Formula  Space group  Method  Result
intermetallic Cs3ScBi2  Ibam, No. 72  r2SCAN shifted to the HSE06 gap + SOC  refractive index at long wavelengths 2.70; electronic permittivity 7.27; refractive index at 589 nm 2.86; birefringence at long wavelengths 0.232; birefringence at 589 nm 0.216; onset of direct absorption at 1 per μm 1.21 eV
intermetallic MoCrCoIr  Pmmm, No. 47  r2SCAN meta-GGA  bulk modulus 208 GPa